Calculated properties

Task: estimate the r²SCAN+rVV10 result for YbSnI$_4$ (P2/m, #10).
Answer: Yb 5d electron count per atom (filled states) 1.5, Yb 4f electron count per atom (filled states) 13.9, centroid of the occupied Yb 4f PDOS (E$_{VBM}$ = 0) -0.07 eV, Sn 5s electron count per atom (filled states) 2.0, centroid of the occupied Sn 5s PDOS (E$_{VBM}$ = 0) -7.31 eV and Sn 5p electron count per atom (filled states) 1.7

Task: estimate the r2SCAN meta-GGA result for Ca$_2$C (P4/mmm, #123).
Answer: C 2p electron count per atom (filled states) 3.5 and C 2p-band center vs. E$_F$ (occupied states) -4.44 eV

Task: estimate the r²SCAN+rVV10 result for Sc$_4$Bi$_3$Se (Cmmm, #65).
Answer: Sc 3d electron count per atom (filled states) 1.8, Sc 3d-band center vs. E$_F$ (occupied states) -2.63 eV, Bi 6s electron count per atom (filled states) 1.7, Bi 6s-band center vs. E$_F$ (occupied states) -11.47 eV, Bi 6p electron count per atom (filled states) 4.0 and Bi 6p-band center vs. E$_F$ (occupied states) -2.92 eV

Task: estimate the r²SCAN+rVV10 result for NaMgIn$_2$Cl$_5$ (Cmc2$_1$, #36).
Answer: In 5s electron count per atom (filled states) 1.8, centroid of the occupied In 5s PDOS (E$_{VBM}$ = 0) -2.13 eV, In 5p electron count per atom (filled states) 0.9, Cl 3p electron count per atom (filled states) 5.6 and centroid of the occupied Cl 3p PDOS (E$_{VBM}$ = 0) -2.66 eV

Q: What does r2SCAN meta-GGA give for thallium dihydrogen arsenate (Fdd2, #43)?
A: The As 4s electron count per atom (filled states) is 0.6, the centroid of the occupied As 4s PDOS (E$_{VBM}$ = 0) is -8.80 eV, the As 4p electron count per atom (filled states) is 1.2, the centroid of the occupied As 4p PDOS (E$_{VBM}$ = 0) is -4.77 eV, the O 2p electron count per atom (filled states) is 4.9 and the centroid of the occupied O 2p PDOS (E$_{VBM}$ = 0) is -2.62 eV.

Q: What does r²SCAN+U give for Mn$_5$Cr(PO$_4$)$_6$ (P1, #1)?
A: The O 2p electron count per atom (filled states) is 5.1 and the centroid of the occupied O 2p PDOS (E$_{VBM}$ = 0) is -3.87 eV.

Q: What does r²SCAN+rVV10 give for Na$_3$PaNp$_2$Te$_6$ (C2/m, #12)?
A: The Te 5s electron count per atom (filled states) is 1.7, the Te 5s-band center vs. E$_F$ (occupied states) is -11.71 eV, the Te 5p electron count per atom (filled states) is 4.6 and the Te 5p-band center vs. E$_F$ (occupied states) is -3.32 eV.

Q: What does r²SCAN+U+rVV10 give for FeH$_{10}$C$_8$O$_{12}$ (P$\bar{1}$, #2)?
A: The Fe 3d electron count per atom (filled states) is 6.1, the centroid of the occupied Fe 3d PDOS (E$_{VBM}$ = 0) is -3.28 eV, the H 1s electron count per atom (filled states) is 0.4, the centroid of the occupied H 1s PDOS (E$_{VBM}$ = 0) is -8.88 eV, the C 2p electron count per atom (filled states) is 2.1 and the centroid of the occupied C 2p PDOS (E$_{VBM}$ = 0) is -6.77 eV.

Q: What does r²SCAN+rVV10 give for Cs$_2$MgSnBr$_6$ (Fm$\bar{3}$m, #225)?
A: The Cs 5p electron count per atom (filled states) is 6.0, the centroid of the occupied Cs 5p PDOS (E$_{VBM}$ = 0) is -7.52 eV, the Sn 5s electron count per atom (filled states) is 1.9, the centroid of the occupied Sn 5s PDOS (E$_{VBM}$ = 0) is -4.82 eV, the Sn 5p electron count per atom (filled states) is 1.4 and the Br 4p electron count per atom (filled states) is 5.6.

Task: estimate the r2SCAN meta-GGA result for Y$_{11}$Zn$_4$Al$_9$ (Cmmm, #65).
Answer: Y 4d electron count per atom (filled states) 2.3, Y 4d-band center vs. E$_F$ (occupied states) -1.93 eV, Zn 3d electron count per atom (filled states) 9.9, Zn 3d-band center vs. E$_F$ (occupied states) -7.56 eV, Al 3p electron count per atom (filled states) 2.4 and Al 3p-band center vs. E$_F$ (occupied states) -2.18 eV

Task: estimate the r2SCAN meta-GGA result for La$_3$Ag$_9$Al$_2$ (Immm, #71).
Answer: La 5d electron count per atom (filled states) 2.3, La 5d-band center vs. E$_F$ (occupied states) -2.20 eV, La 4f electron count per atom (filled states) 0.2, La 4f-band center vs. E$_F$ (occupied states) -1.86 eV, Ag 4d electron count per atom (filled states) 9.8 and Ag 4d-band center vs. E$_F$ (occupied states) -5.12 eV

Task: estimate the r2SCAN meta-GGA result for Ba3AgTl2 (Cmmm).
Answer: Tl 6p electron count per atom (filled states) 2.6 and Tl 6p-band center vs. E$_F$ (occupied states) -1.02 eV

Task: estimate the r2SCAN meta-GGA result for zirconium tin carbide MAX phase.
Answer: C 2p electron count per atom (filled states) 3.3 and C 2p-band center vs. E$_F$ (occupied states) -3.50 eV

Q: What does r2SCAN meta-GGA give for YZnAlGe$_2$ (P3m1, #156)?
A: The Y 4d electron count per atom (filled states) is 2.0, the Y 4d-band center vs. E$_F$ (occupied states) is -3.09 eV, the Zn 3d electron count per atom (filled states) is 10, the Zn 3d-band center vs. E$_F$ (occupied states) is -7.82 eV, the Al 3p electron count per atom (filled states) is 2.0 and the Al 3p-band center vs. E$_F$ (occupied states) is -4.97 eV.

Task: estimate the r2SCAN meta-GGA result for Sr2Au3InAl4 (P-4m2).
Answer: Al 3p electron count per atom (filled states) 2.5 and Al 3p-band center vs. E$_F$ (occupied states) -2.86 eV

Q: What does r2SCAN meta-GGA give for CaCo$_2$SiB (I4mm, #107)?
A: The Co 3d electron count per atom (filled states) is 8.0, the Co 3d-band center vs. E$_F$ (occupied states) is -2.10 eV, the Si 3p electron count per atom (filled states) is 3.1, the Si 3p-band center vs. E$_F$ (occupied states) is -3.32 eV, the B 2p electron count per atom (filled states) is 2.7 and the B 2p-band center vs. E$_F$ (occupied states) is -3.21 eV.